First-principles data

* alumina (Al2O3) (R3m): AFQMC energy of cohesion 6.343 eV per atom [experimental value: Al2O3 (phase not stated): cohesive energy = 6.428 eV per atom]